DFT results

- germanium vacancy close to the interface between SiO2 and Si0.75Ge0.25(001) strained to the Si lattice constant, distance into Si0.75Ge0.25 from interface 2: 4.7 Å, first coordination shell of 1 Ge and 3 Si: HSE (remark: one site in one model; one charge is only metastable; this method missed its lab check) vertical level above valence band of Si0.75Ge0.25 (charge +2 to +1) -0.27 eV, relaxation energy after the vertical transition (charge +2 to +1) 0.13 eV, vertical level above valence band of Si0.75Ge0.25 (charge +1 to +2) -0.49 eV, relaxation energy after the vertical transition (charge +1 to +2) 0.10 eV, mass-weighted displacement ΔQ between the charge states (+2/+1) 2.8 amu^½ Å
- extra germanium atom in an interstitial position near the boundary between HfO2/SiO2 and the (001) face of Si0.75Ge0.25 strained to match silicon, 0.9 Å into the Si0.75Ge0.25 from interface 4, the lower (001) face of Si0.75Ge0.25 against SiO2, bonded to 3 O at charge +2, bonded to 2 Si at charge -1: HSE (remark: one site in one model; one charge is only metastable; this method missed its lab check; includes rebonding) vertical level above valence band of Si0.75Ge0.25 (charge -1 to 0) 0.61 eV, relaxation energy after the vertical transition (charge -1 to 0) 1.08 eV, mass-weighted displacement ΔQ between the charge states (0/-1) 20.6 amu^½ Å